First-principles data

Compound & Case & Functional & Shortest interfacial C–Co bond, adsorbate C to surface Co [Å] & Longest carbon-carbon bond length in the adsorbate [Å] & Longest Co–N bond in the adsorbed species [Å] & Longest C–N bond in the adsorbed species [Å] \\
\hline
Co(iPr-dad)2 adsorbed on Co/Si-terminated CoSi2(110) & iPr-dad: 1,4-diisopropyl-1,4-diazabutadiene & rev-vdW-DF2 & 2.28 & 1.53 & 1.92 & 1.48 \\